Calculated properties

| Compound | Symmetry | System | Functional | Result |
|---|---|---|---|---|
| rhombohedral YGa$_{3}$O$_{6}$ | R3 | -3% biaxial strain in the (0001) plane, other dimensions held | GFN1-xTB (tight binding) | ΔE vs. the undeformed cell 16.74 meV per atom; mean in-plane stress σ$_{∥}$ (positive = tensile) -9.550 GPa |
| monoclinic potassium hexafluorohafnate (K$_{2}$HfF$_{6}$) | C2/c | +2% biaxial strain in the (001) plane | GGA-PBEsol | ΔE vs. the undeformed cell 2.297 meV per atom; mean in-plane stress σ$_{∥}$ (positive = tensile) 1.432 GPa |
| LiNO₃ | No. 167 | +1% axial strain in the [112̄0] direction | PBEsol+D3(BJ) | ΔE vs. the undeformed cell 0.300 meV per atom; uniaxial stress σ (positive in tension) 1.008 GPa |
| trigonal Ge$_{5}$Si | P3m1 | +2.25% biaxial strain in the (11-20) plane | Tersoff (force field) | ΔE vs. the undeformed cell 12.09 meV per atom; mean in-plane stress σ$_{∥}$ (positive = tensile) 3.733 GPa |
| monoclinic In$_{3}$GaN$_{4}$ | Cm | +1.2% biaxial strain in the (100) plane | GGA-PBEsol | ΔE vs. the undeformed cell 3.315 meV per atom; mean in-plane stress σ$_{∥}$ (positive = tensile) 3.160 GPa |
| orthorhombic Si$_{2}$GeO$_{6}$ | C222 | +2% biaxial strain in the (100) plane | rigid-ion Morse (force field) | ΔE vs. the undeformed cell 7.165 meV per atom; mean in-plane stress σ$_{∥}$ (positive = tensile) 3.865 GPa |
| Sn5SiGe6 | P31m | +1.5% shear strain between [1-100] and [11-20] | GGA-PBE | ΔE vs. the undeformed cell 0.702 meV per atom; shear stress component 0.509 GPa |
| rhombohedral In$_{8}$P$_{7}$As | R3 | -2.4% uniaxial strain along [0001] | PBE+D3 | ΔE vs. the undeformed cell 3.831 meV per atom; uniaxial stress σ (positive in tension) -2.110 GPa |